Computed values

| compound | symmetry | case | method | magnetic moment [Bohr magnetons per atom] |
|---|---|---|---|---|
| SrTi2HfO6 | R32 | at 6 GPa | BLYP | 0.1 |